K<sub>2</sub>CuSb (potassium copper antimonide) (space group Cmcm) by r²SCAN -> bulk modulus 20 GPa